Computed values

Crystal	Case	Theory	Remark	avg. Bader charge (bonded O neighbors, pre-kick) [e]
fluorinated (1-102) surface of α-Al2O3, with 8.2 terminal and 8.2 bridging F per nm²	recoil ejection of AlF from the surface, AlF kicked as a whole normal to and out of the surface, 3 Al-O and 2 Al-F bonds to the surface, Al lying 1.57 Å below the top atom, 1.22 nm² lateral cell, 0 K	r2SCAN meta-GGA	-	-1.66
amorphous HfO2 with 6.7 OH per nm², then modified (added HCl: 3.3 per nm²)	recoil ejection of HfCl(OH2) from the surface, kick along the outward normal to the group fragment of 1 Hf, 1 Cl, 1 O and 2 H as a whole, which has 5 Hf-O bonds to the surface and whose Hf lies 2.37 Å below the highest atom, 1.19 nm² cell at 0 K	r2SCAN meta-GGA	a learned potential made the glass	-1.32